Calculated properties

1. hexagonal WSiC2 (P63mc), on the lattice of TiSiC2: PBE electronic DOS in a window of about ±0.2 eV centered on the Fermi energy 0.311 states/eV per atom
2. trigonal SnSeTe (P-3m1), on the lattice of MoSeTe: r2SCAN+rVV10 electronic DOS in a window of about ±0.2 eV centered on the Fermi energy 0.555 states/eV per atom
3. hexagonal NiRu3 (P-6m2), +1% biaxial strain in the (0001) plane: PBE electronic DOS in a window of about ±0.2 eV centered on the Fermi energy 1.027 states/eV per atom, mean Fermi speed 3.977 10⁵ m/s, elastic strain energy 4.626 meV atom⁻¹, mean in-plane stress σ∥ (positive = tensile) 5.555 GPa
4. hexagonal Nb3C2 (P63/mmc), on the lattice of Zr3C2: LDA electronic DOS in a window of about ±0.2 eV centered on the Fermi energy 0.975 states/eV per atom
5. hexagonal SnTi2 (P63/mmc), at 7.5 GPa: PBEsol (remark: doubtful) electronic DOS in a window of about ±0.2 eV centered on the Fermi energy 0.491 states/eV per atom
6. monoclinic Si4GeSn3 (Cm): WC electronic DOS in a window of about ±0.2 eV centered on the Fermi energy 0.039 states/eV per atom
7. Sr2TiNbO6 (P4/mmm), -2.4% biaxial strain in the (110) plane: r2SCAN+rVV10 electronic DOS in a window of about ±0.2 eV centered on the Fermi energy 0.186 states/eV per atom
8. orthorhombic GaCo2La2As (Imm2): PBEsol electronic DOS in a window of about ±0.2 eV centered on the Fermi energy 0.857 states/eV per atom
9. rock-salt YSe (Fm-3m), -3% biaxial strain in the (001) plane: r2SCAN+rVV10 electronic DOS in a window of about ±0.2 eV centered on the Fermi energy 0.447 states/eV per atom, mean Fermi speed 9.000 10⁵ m/s, elastic strain energy 34.39 meV atom⁻¹, mean in-plane stress σ∥ (positive = tensile) -8.477 GPa
10. hexagonal Sn (P63/mmc): PBE+D3 electronic DOS in a window of about ±0.2 eV centered on the Fermi energy 0.051 states/eV per atom, energy relative to the diamond cubic phase 7.21 meV atom⁻¹
11. hexagonal ZrHf (P-6m2): PBEsol electronic DOS in a window of about ±0.2 eV centered on the Fermi energy 0.905 states/eV per atom, mean Fermi speed 3.045 10⁵ m/s
12. monoclinic NbTa2HfC4 (Cm), -2.25% biaxial strain in the (001) plane: PBEsol electronic DOS in a window of about ±0.2 eV centered on the Fermi energy 0.301 states/eV per atom, elastic strain energy 26.63 meV atom⁻¹, mean in-plane stress σ∥ (positive = tensile) -17.31 GPa
13. orthorhombic CuPdLi (Imma): PBEsol electronic DOS in a window of about ±0.2 eV centered on the Fermi energy 0.324 states/eV per atom, shear modulus (VRH average) 49.16 GPa, modulus of elasticity (Hill average) 127.1 GPa, VRH Poisson's ratio 0.293, polycrystalline P-wave velocity 5.003 km/s, vt (polycrystal) 2.706 km/s
14. cubic BiAgPd2 (Fm-3m): PBEsol electronic DOS in a window of about ±0.2 eV centered on the Fermi energy 0.374 states/eV per atom, mean Fermi speed 7.565 10⁵ m/s, shear modulus (VRH average) 24.75 GPa, modulus of elasticity (Hill average) 69.91 GPa, elastic constant C11 142.7 GPa, elastic constant C12 128.2 GPa
15. cubic ScGe2TaS6 (Fm-3m): PBE electronic DOS in a window of about ±0.2 eV centered on the Fermi energy 0.332 states/eV per atom
16. hexagonal WC, -3% biaxial strain in the (0001) plane: r2SCAN electronic DOS in a window of about ±0.2 eV centered on the Fermi energy 0.140 states/eV per atom